Calculated properties

amorphous Ga-Zn oxide (Ga:Zn = 1:2), Zn atom (neighbours O at 1.92, 1.94, 1.99 and 2.05 Å; nearest metal Zn at 2.72 Å; 4.99 Å from the defect) at an O vacancy holding one H (charge 0; as H on metal; the missing O was bonded to 1 Ga and 3 Zn; nearest metals Ga at 1.7 Å, Zn at 2.0 Å, Zn at 2.8 Å, Zn at 3.1 Å and Ga at 3.5 Å) by LAK on r²SCAN geometries (remark: a learned potential made the glass; the structure isn't a minimum in HSE06; it may ionize in a larger cell; this form is never the stable one in HSE06) => net s spin on the atom (in its PAW sphere) 0.004 electrons, net p spin on the atom (in its PAW sphere) 0.001 electrons, net d spin on the atom (in its PAW sphere) 0.001 electrons
amorphous InGaO_x (In/Ga = 2/1), In atom (bonded to 6 O at 2.12 to 2.48 Å), pristine, quenched model 5 by DFT (r2SCAN) (remark: such values missed their lab check, which had only other elements; a learned potential made the glass) => quadrupole coupling C_Q of ¹¹⁵In 259 MHz, field-gradient asymmetry η 0.30
HfZrO4 [Pc], Al on Zr's site next to W on Hf's site, polar orthorhombic phase, Hf and Zr in alternate (001) planes, charge -2, spin 3/2, about C1 symmetry, nucleus: O with 1 Hf at 2.10 Å, 1 W at 2.10 Å and 1 Zr at 2.11 Å, 2.1 Å from the atom with the most spin by hybrid DFT (HSE06) => principal ¹⁷O hyperfine value (smallest in size) -0.19 MHz, principal ¹⁷O hyperfine value (middle in size) 1.29 MHz, principal ¹⁷O hyperfine value (largest in size) 4.74 MHz, core-polarization part of the isotropic ¹⁷O hyperfine coupling 1.01 MHz
diamond (C), substitutional Ag impurity (Ag(C)), total spin moment of 3 μB in the 0 charge state and 2 μB in the -1 charge state by HISS (remark: the spin is unsure; such values missed their lab check) => vertical emission energy if radiative (electron capture at charge 0) 2.14 eV, vertical photoionization energy (electron release from charge -1) 2.38 eV, vertical emission energy if radiative (hole capture at charge -1) 3.63 eV, vertical photoionization energy (hole release from charge 0) 3.88 eV
dangling bond on a Si atom back-bonded to two Si atoms and one O atom near the HfO2/SiO2/Si(001) interface (model 2), 0.5 Å into the Si from interface 4, the lower (001) face of Si against SiO2, total charge -1, reaction: Si-H → H in one of that atom's back bonds by r²SCAN + transition-state theory with a kT/h prefactor (remark: one path at one site in one model; a carrier stays in the bands, so the reacting atoms have another charge; the same calculation in HSE06 missed its lab check) => log10 of the zero-point-corrected forward rate per second (at 125 °C) -11.2, log10 of the zero-point-corrected forward rate per second (at 400 °C) -1.1
Sb_4 on Ru(0001) with 1 ML of H in fcc hollows, adsorbed without reacting with the surface by r²SCAN+rVV10 (remark: this method missed its lab check) => energy of the heaped or upright form less the flat-lying form 1.83 eV
β-Si3N4 (0001) surface without adsorbates, surface Si atom (bonded to 3 N, and to F of the adsorbate; 0.2 Å below the adsorbate-free surface's top heavy atom; Si-N 1.72 to 1.75 Å, Si-adsorbate F 1.58 Å) beside reacted octafluorocyclobutane (split into C4F5 (on N and Si) and 3 × F (on Si)), 0.67 nm⁻² coverage by HSE06 ΔSCF on r²SCAN+rVV10 geometries (remark: its lab check passed, but had no case like this; the surface is metastable, as it has a lower form; other products may be lower) => core-level Si 2p3/2 binding energy (from the vacuum level of the adsorbate-free surface, calibrated to one measured line) 108.05 eV, core-level Si 2p3/2 binding-energy shift (relative to the substrate's own line) 1.24 eV
bare (10-10) surface of wurtzite ZnO, etch step *OH + *OH → *O + H2O(g) (H2O forming from OH and a neighbouring OH; once the site has reacted with 2 HF), cell area 1.34 nm² by r²SCAN+rVV10 (remark: not checked against measurements; a better way to the gas may need less; a higher saddle may lie on the way; includes a rearrangement after desorption; the initial surface may have a lower form) => overall barrier (largest rise from any state to a later one, desorption included) 2.17 eV
unsupported 6-cation-layer HfO2 (-111) slab cleaved from the monoclinic P21/c phase, with 2 H2O taken up on each face, doped with 1 Si for Hf per 44 Å² cell, dopants in the outermost cation layer by LDA on r²SCAN+rVV10 geometries (remark: not checked against measurements; includes a lasting rearrangement of the host; sensitive to the arrangement of H) => change on doping in the vacuum-level step (face near the dopants minus far face) 0.79 eV
Ge(110) with every top Ge atom bearing a single F, etch step (*Ge)GeF3 + Br(g) → *Ge• + GeBrF3(g) (Br• breaking the last Ge-Ge back bond; once the site has reacted with 2 F2), 1.36 nm² supercell by RPBE//r²SCAN+rVV10 (remark: not checked against measurements; without the halogen atom's spin-orbit coupling) => adsorption energy before reaction (negative if bound) 0.09 eV
bare WC(0001), ending in W, ordered monolayer of the amine C12H27N (R-NH2 → RNH2*, R = dodecyl) by optB88-vdW on rev-vdW-DF2 geometries (remark: this kind of calculation missed its lab check) => packing density with the lowest energy per molecule (out of 3.9, 4.55 and 5.47) 3.90 molecules/nm²
HfO2 [Pca21, orthorhombic], complex formed by a C substitutional on O and an Y substitutional on Hf (C(O)–Y(Hf)), charge +1, at a 3-fold site of O, C1 symmetry, atom: the defect's C, with 2 O and 2 Hf as neighbours by DFT (r2SCAN) => on-site force constant (stiffest axis, with all other atoms held) 34.4 eV/Å², on-site force constant (middle axis, with all other atoms held) 14.5 eV/Å², on-site force constant (softest axis, with all other atoms held) 11.6 eV/Å²
the second transition state in the aqueous cleavage of the Si-O bond of Si(OH)2F-OH by HF with H3PO4, 3 further explicit waters, etchant at 1 mol/L, its parts already together, associative path; at this point: H transfer by B3LYP-D4/C-PCM => Si-O distance (bond to the leaving group) 1.688 Å, magnitude of the imaginary frequency 540 cm-1
unpassivated GaAs(110) surface, etch step (*As)2(*AsH)GaBr → the surface without it + GaBr(g) (GaBr leaving; once the site has reacted with 1 HBr), cell area 1.35 nm² by RPBE//r²SCAN+rVV10 (remark: not checked against measurements; a spin crossing wasn't calculated; it's only for a move to another site; the saddle may be that of another motion) => overall barrier (largest rise from any state to a later one, desorption included) 2.10 eV
clean Si0.5Ge0.5(100)-p(2×2) with buckled dimers, F atom (in F5W; bonded to W, and to Si of the surface) of reacted WF6 (split into F5W (on Ge and Si) and F (on Si)), 0.82 nm⁻² coverage by r²SCAN ΔSCF on r²SCAN+rVV10 geometries (remark: its lab check passed, but had no case like this; one random arrangement of the alloy; other products may be lower; less sure, as electrons probably drifted into a level that the hole pulls down) => core-level F 1s binding energy (from the vacuum level of the adsorbate-free surface, calibrated to one measured line) 691.07 eV
zinc-blende ZnS(110), with one H2S for each top Zn, a third of them split into SH and H, recoil ejection of Zn(SH) from the surface, T = 0 K, supercell area 1.22 nm², outward normal recoil of the whole Zn(SH) species, with its Zn atom 2.71 Å deeper than the topmost atom and 3 Zn–S bonds to the surface by DFT (r2SCAN) (remark: not checked against measurements) => frozen-atom removal energy (to take neutral Zn(SH) far away with every atom frozen) 5.17 eV
clean rutile SnO2(110), ordered monolayer of the thiol C11H22S (R-SH → RS* + H*, R = undec-10-enyl, H* on a surface anion), molecules packed at 4.66 per nm², 2 to a cell by r²SCAN+rVV10 on rev-vdW-DF2 geometries (remark: this kind of calculation missed its lab check; sensitive to the slab's thickness; such changes were mostly too negative; may be far off, as the layer closes the slab's gap) => change in work function on coating (the step in the vacuum level, with no band bending) -2.02 eV
non-crystalline LaAlO3, one Ar atom by transition-state theory on PBE0-D3(BJ) on r²SCAN+rVV10 geometries (remark: not checked against measurements; a learned potential made the glass; uncertain by an order of magnitude or more; a real film may be far more permeable; in some cells one of the path's saddles is unconfirmed, so the barrier may be too low) => log10 of the permeability in mol/(m s Pa) (dilute gas, 25 °C, median over 5 cells) -71.9, log10 of the permeability in mol/(m s Pa) (dilute gas, 200 °C, median over 5 cells) -50.7, log10 of the permeability in mol/(m s Pa) (dilute gas, 400 °C, median over 5 cells) -39.9
monoclinic ZrO2, complex formed by a Sc substitutional on Zr and a Sc substitutional on Zr (Sc(Zr)–Sc(Zr)), charge -1, spin 1/2, about C1 symmetry, nucleus: Sc with 7 O at 2.06 to 2.35 Å, part of the defect, 2.19 Å from the atom with the most spin by hybrid DFT (HSE06) (remark: transition-metal guests' couplings missed their lab check; this charge is never the stable one) => principal ⁴⁵Sc hyperfine value (smallest in size) -12.8 MHz, principal ⁴⁵Sc hyperfine value (middle in size) -13.2 MHz, principal ⁴⁵Sc hyperfine value (largest in size) -13.7 MHz, core-polarization part of the isotropic ⁴⁵Sc hyperfine coupling 1.29 MHz
4H-SiC, complex formed by a Be substitutional on Si and a Sc substitutional on Si (Be(Si)–Sc(Si)), 4H polytype, charge -2, spin 1/2, on the hexagonal site of Si and the quasi-cubic site of Si, about Cs symmetry, nucleus: Sc with 5 C at 2.10 to 2.79 Å, part of the defect, 2.11 Å from the atom with the most spin by hybrid DFT (HSE06) (remark: transition-metal guests' couplings missed their lab check) => principal ⁴⁵Sc hyperfine value (smallest in size) 64.3 MHz, principal ⁴⁵Sc hyperfine value (middle in size) 67.3 MHz, principal ⁴⁵Sc hyperfine value (largest in size) 162 MHz, core-polarization part of the isotropic ⁴⁵Sc hyperfine coupling -15.1 MHz
Co(0001) with no preadsorbed species, band of the bend of NH bonded to C and two Co (mixed with the bend of CH bonded to two C; C-C stretch of CH bonded to two C; the 2nd highest in wavenumber of 3 such; one mode per cell) at the reacting site after the step aniline → NHPh* + H* (aniline dissociates at a bond to H), 0.8 nm² surface cell by r²SCAN+rVV10 (remark: not checked against measurements; the product may have lower forms) => infrared intensity (per cell, field normal to the surface) 7.0 km/mol
SiCl4* → SiCl3* + Cl* on Si-terminated NiSi2(111) with 8.7 Cl nm⁻² preadsorbed, supercell area of 1.15 nm² by optB88-vdW//rev-vdW-DF2 (remark: the same calculation in rev-vdW-DF2 missed its lab check on clean surfaces' barriers; the barrier may be too high, as the path starts above the reactants' lowest state; the surface itself rearranges; the layer rearranges into a higher form than its reference, and a lower one may exist; the barrier may be too low, as DFT didn't follow the whole path) => energy of the transition state relative to the gas-phase reactant 2.43 eV
Ga vacancy-H complex in the near-interface region of Si3N4 on polar faces of Al0.25Ga0.75N, interface 1: metal-face Al0.25Ga0.75N(0001)/Si3N4, 3.2 Å into Al0.25Ga0.75N by DFT (r2SCAN) (remark: one site in one model; a metastable level in HSE06; the defect moves or rebonds away from this site; includes a wider rearrangement of the stack; a broken-symmetry spin state; the same calculation in HSE06 missed its lab check) => transition level above valence band of Al0.25Ga0.75N (+2/+1) 1.19 eV
In-Ga-Zn oxide (amorphous, 2:1:3 metal atomic ratio), Zn atom (bonded to 4 O; 3.91 Å from the defect) at interstitial H (charge -1; as H on metal; nearest metals Zn at 1.7 Å, Zn at 1.9 Å, Zn at 2.5 Å, Zn at 2.8 Å and Zn at 3.1 Å) by HSE06 on r²SCAN geometries (remark: such values missed their lab check; a learned potential made the glass; usually not the lowest form at this charge; includes a lasting rearrangement of the glass) => quadrupole coupling C_Q of ⁶⁷Zn 20.2 MHz
Si3H8(ad) → SiH3SiH2SiH2(ad) + H(ad) on Ni/Si-terminated NiSi(111) precovered with PF3 at 2.6 × 10¹⁴ cm⁻², supercell area of 1.16 nm² by optB88-vdW//rev-vdW-DF2 (remark: not checked against measurements; an adsorbed state may be short-lived) => reaction energy (each species adsorbed separately) -1.21 eV
the gas-phase silylation WOF4 + SiHCl3 → WO(SiCl3)F3 + HF by ωB97X-D3(BJ) (ωB97X-V for some structures) => activation entropy at 298 K and 1 bar (from separated reactants, singlet path) -160.3 J/(mol K), zero-point contribution to the activation enthalpy (from separated reactants, singlet path) -5.6 kJ/mol
SiBr3CH3* → SiBr2CH3* + Br* on the Mo/Si-terminated (110) surface of tetragonal MoSi2 by rev-vdW-DF2 (remark: not checked against measurements) => reaction energy (each species adsorbed separately) -0.47 eV
H/Si(001)-(2×1) (fully covered apart from the reacting sites), band of the Si-Si stretch of SiH3 bonded to Si (mixed with the motion of the slab's own bonds; one mode per cell) at the reacting site after the step SiH3CH3(g) → SiH3* + CH3* (at the two atoms of one dimer (bare Si and bare Si)), 2.4 nm² surface cell by DFT (PBEsol) (remark: not checked against measurements; the product may have lower forms; rough, from few k-points) => infrared intensity (per cell, summed over both in-plane directions) 2.4 km/mol
H loss from SiH4* to give SiH3* and H* on the Si-terminated (10-12) facet of NbSi2 already carrying 5.2 I adatoms per nm², supercell area of 1.53 nm² by r²SCAN+rVV10//rev-vdW-DF2 (remark: the same calculation in rev-vdW-DF2 missed its lab check on clean surfaces' barriers; the layer rearranges into a higher form than its reference, and a lower one may exist; the surface itself rearranges) => activation barrier from the adsorbed reactant 0.23 eV
bare Rh(111), Cl atom (bonded to Ga, and to Rh of the surface; one of 2 alike) of intact adsorbed GaCl3, coverage 1.01 per nm² by RPBE ΔSCF on r²SCAN+rVV10 geometries (remark: its lab check passed, but had no case like this; at best metastable, as a reacted form is lower) => core-level Cl 2p3/2 binding energy (from the Fermi level, calibrated to one measured line) 198.12 eV
bare (110) facet of GaP, etch step HF(g) → F (on 1 Ga) + H (on 1 P) (HF splitting its H-F bond, starting over Ga and P), 1.25 nm² supercell by rev-vdW-DF2//r²SCAN+rVV10 (remark: not checked against measurements) => activation barrier (from the adsorbed state) 0.13 eV, transition-state energy (relative to the separated reactants) -0.43 eV, reverse barrier 0.46 eV
P21/c HfO2 with 3.12% of the cations replaced by La and 3.12% by P, σ = 0, single SQS configuration, Hf30LaPO64 by hybrid DFT (HSE06) (remark: not checked against measurements) => computed band gap (counting any defect levels) 5.89 eV